Computed values

crystal & symmetry & system & functional & remark & result \\
\hline
4H-SiC & P6$_{3}$mc & substitutional vanadium on the Si site next to a native C interstitial, 4H polytype, charge state +2, point group Cs & PBEsol at r2SCAN's lattice & further local modes may be missing & average C–C bond length over 2 bonds to the defect C 1.452 angstrom \\
(0001) face of ruthenium with 25% of its hcp hollows filled by oxygen in a 2×2 superstructure & - & surface O atom (bonded to Ru, and to Si of the adsorbate; 0.8 Å above the adsorbate-free surface's top heavy atom) beside reacted SiH2(NHtBu)2 (split into C8H20N2Si (on O and Ru) and 2 × H (on Ru)), at a coverage of 0.57/nm² & r2SCAN+rVV10 & other products may be lower & O–Ru bond length 2.02 angstrom; bond length between surface O and adsorbate Si 1.63 angstrom \\